Sn<sub>3</sub>Ge<sub>2</sub>Si (space group Cm), (010) surface plane, 6.4 Å film, hydrogen-capped; DFT (r2SCAN); slab thickness between the outermost non-H nuclei: 4.254 Å; shortest distance between non-H atoms: 2.387 Å